Crystal	Symmetry	System	Theory	Result
trigonal Sn$_{2}$AsTe	P$\bar{3}$m1, no. 164	phosphorus on the tellurium site (site 2 of 2), sublattice concentration 1/9	r2SCAN	lattice constant a 4.192 Å; lattice constant c 21.42 Å; mean distance from the doped site to its 6 nearest neighbours 2.920 Å; change in volume per atom -1.964 %
trigonal Ru$_{3}$IrCo$_{3}$	P3m1, no. 156	-	PBEsol	density of states within about 0.4 eV of the Fermi level 1.070 states/eV per atom; spin polarisation near the Fermi level -10.11 %; largest spin moment on one atom 1.729 μB